Simulation summary

BaCuGa₂ (R3̄m, no. 166) by rev-vdW-DF2 => N(E) within ~0.2 eV of EF 0.735 states/eV per atom, mean magnitude of the group velocity on the Fermi surface 4.647 10⁵ m/s
Mo2O3 (R-3c), +1% uniaxial strain along [11-20] by TASK => N(E) within ~0.2 eV of EF 0.132 states/eV per atom
Mg2Sc6C (Fm-3m) by GGA-PBEsol => N(E) within ~0.2 eV of EF 1.323 states/eV per atom, Hill shear modulus 27.76 GPa, modulus of elasticity (Hill average) 72.62 GPa, second-order elastic constant C11 74.89 GPa, second-order elastic constant C12 57.12 GPa, second-order elastic constant C44 56.63 GPa
MgSn₂Te₃ (P3̄m1, no. 164) by TPSS => N(E) within ~0.2 eV of EF 0.013 states/eV per atom